Simulation summary

wurtzite GaN (P6<sub>3</sub>mc, #186), As–Mn defect pair (AsN–MnGa), charge -1, spin 5/2, about C3v symmetry, nucleus: Ga with 3 N at 1.94 to 1.95 Å and 1 As at 2.25 Å, 3.84 Å from the atom with the most spin, mean of 3 alike
functional: DD-PBE0 on HSE06 geometries
e²qQ/h for ⁶⁹Ga: -4.71 MHz
integrated spin magnetization in the atom's Voronoi volume: 0.016 electrons